Simulation summary

compound, space group, theory, result, experiment
LuYO3, Cm, HSE06, theoretical electronic band gap 5.51 eV, -
Y2Mg6S9, P-31m, HSE06, theoretical electronic band gap 3.26 eV, -
InHfSe3, P-3m1, r2SCAN+rVV10, heat of formation -1.17 eV/atom, -
Tl2ZrSe3, P2_1/m, r2SCAN+rVV10, calculated density 7.30 g/cc; ΔE vs. competing phases -17 meV atom⁻¹; cohesion energy 4.18 eV/atom, -
SnSe, Cmcm, HSEsol, heat of formation -0.44 eV/atom, "formation enthalpy = -94.5 kJ/mol, or -0.49 eV/atom (β, 298 K)"
K2IrAt6, P4/mnc, r2SCAN+rVV10, heat of formation -0.62 eV/atom, -
AgV2O5, C2/m, r2SCAN, calculated density 5.12 g/cc; ΔE vs. competing phases 5 meV atom⁻¹; cohesion energy 5.47 eV/atom, -
CaMn2P2, P-3m1, r2SCAN, calculated density 3.60 g/cc; cohesion energy 4.05 eV/atom, -
VCo2B4, P4_2/mmc, r2SCAN, heat of formation -0.51 eV/atom, -
NiCrO2, R-3m, r2SCAN+U, atomic volume 10.9 Å3/atom, -
Na2NiO2, Cmc2_1, PBEsol, calculated density 3.88 g/cc, -
double perovskite LiLa2RuO6, -, r2SCAN, theoretical direct gap Eg^dir 1.28 eV, -